First-principles data

At the optB88-vdW//rev-vdW-DF2 level, the reaction Rh(C2H4)2Cp(g) + 2 AlH(CH3)2(g) → RhAl(s) + AlCp(g) + 1/3 CH2CHCCH(g) + 2 C2H4(g) + H2(g) + 8/3 CH4(g) (remark: this method missed its lab check, putting depositions too far uphill) shows an electronic reaction energy of -2.25 eV, a reaction free energy with each gas at 1 bar (200 °C) of -4.39 eV, a reaction free energy with each gas at 1 bar (300 °C) of -4.82 eV and a reaction free energy with each gas at 1 bar (400 °C) of -5.24 eV.
According to r²SCAN+rVV10//rev-vdW-DF2, the reaction TaCp(CO)4(g) + Si2H6(g) → TaSi2(s) + 5/2 C2H4(g) + 4 CO(g) + 1/2 H2(g) (remark: this method missed its lab check, putting depositions too far uphill) has an electronic reaction energy of 2.07 eV, a reaction free energy with each gas at 1 bar (200 °C) of -1.28 eV, a reaction free energy with each gas at 1 bar (300 °C) of -1.98 eV and a reaction free energy with each gas at 1 bar (400 °C) of -2.67 eV.
At the rev-vdW-DF2 level, the reaction 3 Mo(PF3)6(g) + SiH3N(CH3)2(g) → Mo3Si(s) + 18 PF3(g) + CH3NCH2(g) + 2 H2(g) (remark: this method missed its lab check, putting depositions too far uphill) shows an electronic reaction energy of 9.21 eV, a reaction free energy with each gas at 1 bar (200 °C) of -5.33 eV, a reaction free energy with each gas at 1 bar (300 °C) of -8.04 eV and a reaction free energy with each gas at 1 bar (400 °C) of -10.71 eV.
At the rev-vdW-DF2 level, the reaction Mo(acac)3(g) + 9/4 Zn(C2H5)2(g) → Mo(s) + 9/4 Zn(g) + 9/4 CHCCCH(g) + 9/2 C2H4(g) + 6 CO(g) + 21/2 H2(g) (acac: acetylacetonate) (remark: this method missed its lab check, putting depositions too far uphill) shows an electronic reaction energy of 25.53 eV, a reaction free energy with each gas at 1 bar (200 °C) of 7.75 eV, a reaction free energy with each gas at 1 bar (300 °C) of 4.66 eV and a reaction free energy with each gas at 1 bar (400 °C) of 1.57 eV.
According to rev-vdW-DF2, the reaction 74/7 Ni2Si(s) + Ni(tmeda)Cl2(g) → 5/7 Ni31Si12(s) + 1/2 Si3N4(s) + 2 C(s) + 1/2 SiCl4(g) + 4 CH4(g) (tmeda: tetramethylethylenediamine) (remark: this method missed its lab check, putting depositions too far uphill) has an electronic reaction energy of -4.79 eV, a reaction free energy with each gas at 1 bar (200 °C) of -7.53 eV, a reaction free energy with each gas at 1 bar (300 °C) of -8.01 eV and a reaction free energy with each gas at 1 bar (400 °C) of -8.48 eV.
At the rev-vdW-DF2 level, the reaction Ni(iPr-dad)2(g) + Al(CH3)3(g) → NiAl(s) + 5 CH3CCH(g) + 4 HCN(g) + 17/2 H2(g) (iPr-dad: 1,4-diisopropyl-1,4-diazabutadiene) (remark: this method missed its lab check, putting depositions too far uphill) shows an electronic reaction energy of 17.94 eV, a reaction free energy with each gas at 1 bar (200 °C) of 4.64 eV, a reaction free energy with each gas at 1 bar (300 °C) of 2.37 eV and a reaction free energy with each gas at 1 bar (400 °C) of 0.09 eV.
According to rev-vdW-DF2, the reaction Ru(Me-amd)2(CO)2(g) + 1/8 chd(g) → Ru(s) + 2 CH3NC(CH3)NCH2(g) + 2 CO(g) + 3/4 CH4(g) (Me-amd: N,N'-dimethylacetamidinate, chd: 1,3-cyclohexadiene) (remark: this method missed its lab check, putting depositions too far uphill) has an electronic reaction energy of 3.82 eV, a reaction free energy with each gas at 1 bar (200 °C) of 0.91 eV, a reaction free energy with each gas at 1 bar (300 °C) of 0.37 eV and a reaction free energy with each gas at 1 bar (400 °C) of -0.16 eV.
According to RPBE//rev-vdW-DF2, the reaction 5 TaN(s) + (CH3)3CNH2(g) → Ta5N6(s) + 5/4 C(s) + 11/4 CH4(g) (remark: not checked against measurements) has an electronic reaction energy of -1.31 eV, a reaction free energy with each gas at 1 bar (200 °C) of -2.68 eV, a reaction free energy with each gas at 1 bar (300 °C) of -2.91 eV and a reaction free energy with each gas at 1 bar (400 °C) of -3.14 eV.
According to r²SCAN+rVV10//rev-vdW-DF2, the reaction Ni(tmeda)Cl2(g) + 2/3 Si3H8(g) → NiSi(s) + tmeda(g) + SiCl2(g) + 8/3 H2(g) (tmeda: tetramethylethylenediamine) (remark: this method missed its lab check, putting depositions too far uphill) has an electronic reaction energy of 0.23 eV, a reaction free energy with each gas at 1 bar (200 °C) of -1.89 eV, a reaction free energy with each gas at 1 bar (300 °C) of -2.28 eV and a reaction free energy with each gas at 1 bar (400 °C) of -2.67 eV.
At the r²SCAN+rVV10//rev-vdW-DF2 level, the reaction Rh(EtCp)(chd)(g) + 9/4 CH3CH2OH(g) → Rh(s) + 9/4 CH2CO(g) + 13/2 C2H4(g) (chd: 1,3-cyclohexadiene) (remark: this method missed its lab check, putting depositions too far uphill) shows an electronic reaction energy of 7.11 eV, a reaction free energy with each gas at 1 bar (200 °C) of 1.91 eV, a reaction free energy with each gas at 1 bar (300 °C) of 0.96 eV and a reaction free energy with each gas at 1 bar (400 °C) of 0.03 eV.
According to rev-vdW-DF2, the reaction Ni(iPr-amd)2(g) + Si2H6(g) → NiSi2(s) + 2 CH3CH(CH3)NC(CH3)NC(CH3)CH3(g) + 4 H2(g) (iPr-amd: N,N'-diisopropylacetamidinate) (remark: this method missed its lab check, putting depositions too far uphill) has an electronic reaction energy of -0.75 eV, a reaction free energy with each gas at 1 bar (200 °C) of -3.77 eV, a reaction free energy with each gas at 1 bar (300 °C) of -4.31 eV and a reaction free energy with each gas at 1 bar (400 °C) of -4.84 eV.
According to r²SCAN+rVV10//rev-vdW-DF2, the reaction IrCp(CO)2(g) + 1/4 CH3OH(g) → Ir(s) + CpH(g) + 9/4 CO(g) (remark: this method missed its lab check, putting depositions too far uphill) has an electronic reaction energy of 1.73 eV, a reaction free energy with each gas at 1 bar (200 °C) of 0.20 eV, a reaction free energy with each gas at 1 bar (300 °C) of -0.09 eV and a reaction free energy with each gas at 1 bar (400 °C) of -0.37 eV.